[rev-vdW-DF2] α-cristobalite SiO2(101) surface with 4.9 single silanol groups per nm², band of the antisymmetric O-C stretch of CH bonded to two O (mixed with the bend of CH bonded to two O; one mode per cell) at the reacting site after the step O-Ru(C5H5)* + HCOOH → O-Ru(O2CH)* + CpH (earlier: RuCp2 binds at O-H and loses Cp as CpH), 1.6 nm² cell (remark: such values missed their lab check in r2SCAN+rVV10; the product may have lower forms): wave number (harmonic) = 1483 cm⁻¹